## Ti₂ZrYSi₂ (space group P4/nmm)
PET-OMat, quasi-harmonic to first order, on a structure that the potential relaxed and DFT didn't results
thermal expansion along c at 300 K by a learned potential: 11.5 10⁻⁶/K